First-principles data

pseudomorphic Co overlayer on clean cubic TaN(100), 2 monolayers by r²SCAN+rVV10 (remark: includes a change of the substrate itself; a soft, vacancy-free slab, unlike the real crystal; the slab's layers can slide, which moves energies by 0.2 eV) => work function 4.47 eV, minimum interatomic distance between the first monolayer and substrate N 2.06 Å, Bader charge per atom in the first layer -0.15 e, magnitude of the topmost atomic layer's Hirshfeld magnetic moment per atom (spin only) 2.14 μ_B, ε<sub>d</sub> − E<sub>F</sub> (top layer) -1.98 eV
Cp adsorbates on TaSi<sub>2</sub>(10-12) with Si termination, 1.53 nm² cell by rev-vdW-DF2 => work function of the adsorbate-covered surface at 2.6 per nm² 4.10 eV, average Bader charge per adsorbate at a coverage of 2.6 nm⁻² -0.65 e, work function of the adsorbate-covered surface at 3.3 per nm² 3.96 eV, average Bader charge per adsorbate at a coverage of 3.3 nm⁻² -0.66 e, work function of the adsorbate-covered surface at 3.9 per nm² 4.16 eV, average Bader charge per adsorbate at a coverage of 3.9 nm⁻² -0.76 e
initially bare TiN(111), ending in Ti, after replacing 6.5 N per nm² by 3 Cl each, 0.93 nm² cell by r²SCAN+rVV10 (remark: a rebuilt layer, which a real surface needn't reach; r2SCAN+rVV10's magnetism here may be an artefact; the slab may be too thin) => work function 4.93 eV, work function change upon surface modification 0.36 eV
Cp adsorbates on Mo<sub>5</sub>Si<sub>3</sub>(110) with Si termination, 1.01 nm² cell by rev-vdW-DF2 => work function of the adsorbate-covered surface at 4.0 per nm² 4.17 eV, average Bader charge per adsorbate at a coverage of 4.0 nm⁻² -0.97 e, work function of the adsorbate-covered surface at 5.0 per nm² 4.18 eV, average Bader charge per adsorbate at a coverage of 5.0 nm⁻² -0.71 e